Simulation summary

## K2BaMnV2O8 (P-3m1)
HISS results
theoretical widest gap near the Fermi level: 4.655 eV
theoretical gap between filled and empty levels: 4.655 eV
largest spin moment on one atom: 4.433 μB

## BiAgAuSe₃ (P2₁/m), neutral Ag vacancy (V_Ag), 24-atom supercell, elemental reference states
MACE-MPA-0 (machine-learned potential) results
remark: doubtful: the cells may differ in a second way, such as a distortion that only some of them made, so their differences needn't come from the stated change
defect formation energy: 0.60 eV